Compound; Space group; Case; Method; Remark; Result
perovskite BaTiO3 with 2 substitutional N_O and 1 V_O in 8 formula units; -; most stable arrangement identified, P1 cell fully relaxed at 0 GPa; r2SCAN+rVV10; not checked against measurements; "effective CN of Ti atoms 4.9; largest Ti displacement magnitude u_max from ideal positions 0.25 Å; largest O displacement magnitude u_max from ideal positions 0.22 Å; largest N displacement magnitude u_max from ideal positions 0.10 Å"
reaction Ti(N(CH3)2)2Cl2* → Ti(N(CH3)2)Cl2* + N(CH3)2* on Si-terminated C54-TiSi2(111) precovered with 8.8 Si per nm²; -; supercell area of 1.36 nm²; rev-vdW-DF2; DFT didn't follow the whole path; "length of the breaking Ti-N bond in the transition state 2.19 Å; ν‡ (magnitude of the imaginary frequency, fixed slab) 41 cm^-1; net atomic Bader charges summed over the adsorbate in the transition state -0.42 e; ΔZPE‡ (forward) 0.00 eV"
α-Al2O3; -; gallium-for-aluminum substitution complexed with a magnesium-for-aluminum substitution, charge 0, spin 1/2, about C1 symmetry, nucleus: Mg with 6 O at 1.94 to 2.07 Å, part of the defect, 2.02 Å from the atom with the most spin; DD-PBE0 on HSE06 geometries; -; "²⁵Mg quadrupolar coupling constant CQ 5.49 MHz; integrated spin magnetization in the atom's Voronoi volume -0.002 electrons"
the aqueous cleavage of the Si-O bond of Si(OH)3-OAl(OH)3⁻ (a cluster model of a silicate of Al) by water (helped by H3PO4); -; 3 further explicit waters, etchant at 1 mol/L, associative path; PBE0-D3(BJ)/SMD//B3LYP-D4; "this method missed its lab check; the metal has fewer neighbors than in many solids, so may react far more easily than its film; the metal may hold too few waters; forms with a further bridge, which can be much lower, were left out"; "largest free energy barrier at 25 °C measured from the reactants or any preceding minimum 66.2 kJ mol⁻¹; log10 of the per-bond transition state theory rate in s⁻¹ at 25 °C in 1 M etchant 1.2"
a-GaZnO (Ga:Zn = 1:5); -; "Zn atom (bonded to 4 O; 2.45 Å from the defect) at interstitial H (charge +1; as a hydroxyl; nearest metals Zn at 2.4 Å, Zn at 2.4 Å, Zn at 2.5 Å, Zn at 2.5 Å and Zn at 2.7 Å)"; r2SCAN; "such values missed their lab check; a learned potential made the glass"; "nuclear quadrupole coupling constant C_Q of ⁶⁷Zn -18.7 MHz; quadrupolar asymmetry parameter ηQ 0.52"
cubic O3Y2; -; zirconium-for-yttrium substitution complexed with the oxygen self-interstitial, charge 0, spin 1/2, on the Y site with 6 O at a mean 2.28 Å, about C1 symmetry, nucleus: O with 4 Y at 2.23 to 2.32 Å, 2.82 Å from the atom with the most spin; HSE06; this charge is never the stable one; "¹⁷O isotropic hyperfine coupling constant -5.48 MHz; A_dip(¹⁷O) (A∥ = A_iso + 2A_dip) -4.60 MHz; ¹⁷O quadrupole coupling constant -0.72 MHz; electric field gradient asymmetry parameter 0.62; integrated spin magnetization in the atom's Voronoi volume 0.025 electrons; PAW-sphere s spin population of the atom 0.001 electrons"
Ga2O3 in the amorphous phase; -; Ga atom (bonded to 6 O at 1.92 to 2.12 Å), no defects, quench #7; r2SCAN with semicore states; "such values missed their lab check; a learned potential made the glass"; ⁷¹Ga QCC (C_Q) -18.6 MHz
GeSe2 glass; -; one N2 molecule, lowest-energy interstitial site of one cell, centre 3.28 Å from the nearest pristine host atom, shortest contact with the host N···Se 3.33 Å, static configuration; r2SCAN+rVV10; a learned potential made the glass; "largest harmonic wavenumber of the guest species with the host immobilized 2470 cm^-1; guest harm. vib. freq. (2nd highest, glass fixed) 110 cm^-1; rigid-host harmonic frequency ω of guest mode 3 (in descending order of frequency) 110 cm^-1; 4th highest harmonic eigenfrequency of the guest with the glass immobilised 100 cm^-1; 5th highest harmonic eigenfrequency of the guest with the glass immobilised 80 cm^-1; 6th highest harmonic eigenfrequency of the guest with the glass immobilised 50 cm^-1"
wurtzite GaN; -; boron-for-gallium substitution complexed with a gallium vacancy, charge 0, C1 symmetry, local vibrational mode: the 3rd highest of 6, in a phonon gap; RPBE at r2SCAN's lattice; "its lab check passed, but had no case like this; the ground state's spin is unsure"; ν_harm 478 cm^-1
aqueous Si-N acid hydrolysis of Si(NHSiH3)(NH2)2-NH2 (SiN cluster model) with H3O⁺; -; associative pathway, 3 additional explicit waters, etchant concentration 1 mol/L; ωB97M-V/SMD//B3LYP-D4; this method missed its lab check; "electronic energy of the second reaction intermediate (adduct) measured from the reactants at infinite separation -95.5 kJ mol⁻¹; third-intermediate (adduct) electronic energy relative to the reactants at infinite separation -85.1 kJ mol⁻¹"
a-InZnO (In:Zn = 2:1); -; "O atom (bonded to 3 In and 1 Zn; 3.40 Å from the defect) at interstitial H (charge -1; as a hydroxyl; nearest metals Zn at 2.4 Å, Zn at 2.5 Å, In at 2.7 Å, In at 2.8 Å and In at 3.0 Å)"; r2SCAN; "such values missed their lab check; a learned potential made the glass; metals trap two of the electrons, and in HSE06 such forms are almost never as stable as charge +1; includes a lasting rearrangement of the glass"; "¹⁷O quadrupolar coupling constant C_Q 2.69 MHz; quadrupolar asymmetry parameter ηQ 0.86"
N-doped antipolar Pbca Hf0.5Zr0.5O2 (3.12% of anion sites) with charge-compensating vacancies on 1.56% of the O sites; -; εxx = εyy = -2% referred to the polar phase's (111) plane, this phase's own lowest-energy orientation, one SQS realization, Hf16Zr16O61N2; HSE06 on r2SCAN+rVV10 geometries; not checked against measurements; computed VBM–CBM gap (counting any defect levels) 4.70 eV
(0001) surface of β-Si3N4 bearing 6.0 NH2 and 6.0 NH per square nanometer; -; "band of the wag of NH2 bonded to Hf and Si (mixed with the twist of NH2 bonded to Hf and Si; the highest in wavenumber of 3 such; one mode per cell) at the reacting site before the step N-H* + N-HfCl3* → (N)2HfCl2* + HCl (earlier: HfCl4 binds at N-H and loses Cl as HCl), 1.5 nm² surface cell"; PBEsol; "not checked against measurements; rough, from few k-points"; in-plane infrared intensity Ix + Iy per cell 68 km/mol
tetragonal SrTiO3; I4/mcm; Cd on Ti's site, charge -1, spin 1/2, about C1 symmetry, nucleus: Ti with 6 O at 1.87 to 2.05 Å, 2.02 Å from the atom with the most spin; PBEsol on HSE06 geometries; "this charge is never the stable one; some of the distortion may be the host's own"; "isotropic part of the ⁴⁷Ti hyperfine tensor 3.27 MHz; ⁴⁷Ti anisotropic hyperfine coupling b (A∥ = a + 2b) 0.09 MHz; quadrupole coupling constant eQV_zz/h for titanium-47 -25.3 MHz; integrated spin magnetization in the atom's Voronoi volume -0.017 electrons"
Ni3Si; Pm-3m, cubic; vanadium diffusion via vacancies, on the Ni sublattice, in a pair with one Ni vacancy; PBEsol on r2SCAN geometries; "not checked against measurements; an upper bound; activation energies built on it missed their lab check"; "Em (3D) 1.01 eV; highest saddle-point energy for solute jumps, relative to the most stable solute–vacancy pair 0.55 eV"
AlH(CH3)2Cl + NiCl → Al(CH3)2Cl + NiHCl reaction with all species adsorbed on Al-terminated Ni2Al3(10-11); -; -; harmonic transition-state theory on rev-vdW-DF2; "this method missed its lab check on barriers; no saddle was found on the path"; "log10 of the forward rate coefficient in s⁻¹ per surface site at 200 °C, for unit coverages of the reactants 9.2; log10 of the forward rate coefficient in s⁻¹ per surface site at 300 °C, for unit coverages of the reactants 9.9; log10 of the forward rate coefficient in s⁻¹ per surface site at 400 °C, for unit coverages of the reactants 10.4; log10 kb (s⁻¹ per site, unit coverages) at 300 °C 10.7"